Calculated properties

At the DFT-PBEsol level, Nb3Rh in Pm-3n shows a bulk modulus K of 220 GPa.
According to DFT-PBEsol, Al8La3Y in #156 has a bulk modulus K of 73 GPa.
At the PET-OMAD-S (machine-learned potential) level, GaIrLaN in #129 shows a bulk modulus K of 130 GPa.
At the PET-OMat-S (machine-learned potential) level, Se3Sr in #113 shows a bulk modulus K of 33 GPa.
At the hybrid DFT (HSE06) level, IrRhCdGa in F-43m shows a bulk modulus K of 200 GPa.
At the hybrid DFT (HSE06) level, GeNbSiTa in #25 shows a bulk modulus K of 182 GPa.
At the DFT-PBEsol level, GaTaW2 in #123 shows a bulk modulus K of 242 GPa.
According to Stillinger-Weber (force field), Cd2Hg2STe3 in #25 has a bulk modulus K of 47 GPa.
According to Stillinger-Weber (force field), S2TeZn3 in #44 has a bulk modulus K of 88 GPa.
According to PET-MAD-S 1.6 (machine-learned potential), AuCaPdZn in #160 has a bulk modulus K of 60 GPa.
At the SevenNet-0 (machine-learned potential) level, Al4Nb2Sc in #139 shows a bulk modulus K of 112 GPa.
According to PET-OMat-S (machine-learned potential), Ga3InP2Sb2 in #156 has a bulk modulus K of 52 GPa.